First-principles data

Q: What does r2SCAN give for Ag3BeTe4 (space group I-42m)?
A: The compression modulus is 49 GPa.

Task: estimate the r2SCAN result for HfGa (space group Pnma).
Answer: compression modulus 134 GPa

Q: What does r2SCAN+rVV10 give for PbIn4Te7 (space group Pmn21)?
A: The compression modulus is 17 GPa.

Task: estimate the r2SCAN result for WRu3 (space group P-6m2).
Answer: compression modulus 327 GPa

Task: estimate the r2SCAN result for Nd2TeS2 (space group P-3m1).
Answer: compression modulus 61 GPa

Task: estimate the r2SCAN result for Sc3Ni4Ge4 (space group Immm).
Answer: compression modulus 140 GPa

Task: estimate the r2SCAN result for Zr4PdGa (space group P4/mcc).
Answer: compression modulus 121 GPa

Q: What does r2SCAN give for Ni2Rh13 (space group P-1)?
A: The compression modulus is 265 GPa.

Q: What does r2SCAN give for Zr15GeO32 (space group P1)?
A: The compression modulus is 206 GPa.

Task: estimate the r2SCAN+U result for Sr2MnSn2O8 (space group C2/m).
Answer: compression modulus 116 GPa

Task: estimate the r2SCAN+rVV10 result for Ag2CdSiSe4 (space group I-42m).
Answer: compression modulus 58 GPa

Task: estimate the r2SCAN+rVV10 result for Ca3PdAs2 (space group Pnma).
Answer: compression modulus 55 GPa